First-principles data

Q: What does DFT-r2SCAN give for matlockite-type CaClF?
A: The C11 is 111 GPa, the C12 is 35.3 GPa, the C13 is 44.5 GPa, the C33 is 58.0 GPa, the C44 is 36.0 GPa and the C66 is 37.6 GPa.